Crystal & System & Method & Shortest Rh–N separation, defect charge +1 [Å] & Rh off-site displacement, q = +1 [Å] & Shortest Rh–N separation, defect charge 0 [Å] & Rh off-site displacement, q = 0 [Å] & Shortest Rh–N separation, defect charge -1 [Å] & Rh off-site displacement, q = -1 [Å] \\
\hline
beta-Si$_{3}$N$_{4}$ & $\mathrm{Rh_{Si}}$ & DFT-HSE06 & 1.80 & 0.23 & 1.84 & 0.32 & 1.91 & 0.28 \\